DFT results

Crystal; Space group; Case; Theory; Remark; Result
Ca2GdRuO6; C2/m; (111) surface; band alignment (HSE06, as a correction to r²SCAN+rVV10); about 1.0 eV less on a face of like energy; lowest carrier injection barrier from InP calculated with the HSE06 hybrid functional 0.43 eV
half-Heusler NbCoSn (1 1 0) surface; -; -; band alignment (HSE06, as a correction to r²SCAN+rVV10); -; "lowest carrier injection barrier from InP calculated with the HSE06 hybrid functional -0.60 eV; HSE06 hole injection barrier from InP at the lowest-energy surface -0.60 eV; ΔEc relative to InP (HSE06, most stable surface) 0.63 eV"